According to DFT (PBE), TeSe8 (space group P1) (remark: doubtful: the cell and its end members may not have kept one structure) has a ΔH_mix from the P3121 end members Te and Se of 0.756 meV per atom. At the DFT (LDA) level, Te2Se (space group P1) shows a ΔH_mix from the P3121 end members Te and Se of -25.85 meV per atom. According to PBE+D3(BJ), TeSe (space group P2) (remark: doubtful) has a ΔH_mix from the P3121 end members Te and Se of 14.77 meV per atom. At the PET-MAD-S 1.6 (machine-learned potential) level, TeSe5 (space group C2) (remark: doubtful: the cell and its end members may not have kept one structure) shows a ΔH_mix from the P3121 end members Te and Se of -0.445 meV per atom. According to DFT (r2SCAN), TeSe2 (space group P1) (remark: doubtful: it includes the strain energy of another functional's geometry) has a ΔH_mix from the P3121 end members Te and Se of -8.972 meV per atom.